Simulation summary

When Sr at infinite dilution in CoGe2 (space group Cmce) is calculated with DFT (r2SCAN), the heat of solution of Sr is 0.90 eV, the heat of solution of Sr at saturation is 2.62 eV and the change of volume by one atom of Sr is 16.5 Å³.
We ran DFT (r2SCAN) on Sr at infinite dilution in ordered Hf0.25Zr0.75C (space group Pm-3m) and found that its heat of solution of Sr is 4.09 eV, its heat of solution of Sr at saturation is 4.38 eV and its change of volume by one atom of Sr is 10.9 Å³.